Calculated properties

Ni3In2Ge (P6/mmm, #191) by MACE-MPA-0 (machine-learned potential) (remark: without LO-TO splitting) -> top optical phonon 258 cm⁻¹
Ta2CrCo (Fm-3m, #225), using the Ta2CrRu cell parameters by DFT-r2SCAN -> density of states within about 0.2 eV of the Fermi level 0.542 states/eV per atom, mean Fermi velocity 3.232 10⁵ m/s, spin polarisation near the Fermi level 65.94 %, largest spin moment on one atom 1.471 μB